First-principles data

Task: estimate the PET-MAD-S 1.6 (machine-learned potential) result for monoclinic TiGeSi(001) (space group C2/c, no. 15) (8.6-Å-thick slab).
Answer: surface energy γ 1.68 J m⁻²

Q: What does PBE give for a neutral Te interstitial in SnGeTe2 (space group Pm) (24-atom cell)?
A: The theoretical energy gap between occupied and unoccupied states is 0.000 eV.